{"compound": "Sn₃Ca₂O₈", "space_group": "R-3m", "method": "HSE06", "ΔEf [eV per atom]": -2.15}